Simulation summary

Formula, Space group, Method, Energy relative to the composition-weighted average of Ag2GaBS4 and Ag2GaBSe4 in their I-4 forms [meV per atom]
Ag2GaBSeS3, P1, r2SCAN+D3(BJ), 0.360